{"formula": "Ta2W2Cu", "sg": "C2/m", "xc": "EAM (force field)", "average volume per atom [Å3/atom]": 16.0}
{"formula": "alpha-cristobalite GeO2", "sg": "P41212", "case": "+2.25% uniaxial strain along [100]", "xc": "r2SCAN-L", "calculated bandgap energy [eV]": 3.54, "expt.": "unstrained GeO2 (rutile, P42/mnm): band gap 4.68 eV"}